m-hafnium(IV) oxide, F–C complex (F(O)–C(O)), lowest-energy structure taken separately for each charge
functional: DD-r²SCAN
remark: the pair may not be bound; the supercell may bias an open shell's anisotropy; not checked against measurements
lowest principal value of the elastic dipole tensor for q = +4, EF = E_VBM (positive = expansive): -8.7 eV
intermediate principal component of the defect elastic dipole in charge state +4, Fermi energy at the valence-band maximum, positive for a defect that expands the host: 4.3 eV
elastic dipole tensor, max. principal value (q = +4, EF at VBM, > 0 for expansion): 11.9 eV